First-principles data

Cu at the Σ3(112)[1-10] symmetric tilt GB in fcc Rh, substitutional solute on the Rh site, 1.41 atoms nm⁻²; r2SCAN; shortest Cu–Rh interatomic distance 2.57 angstrom; Bader charge q_B of the Cu impurity 0.20 e; additional expansion perpendicular to the boundary plane vs. the clean boundary -0.03 angstrom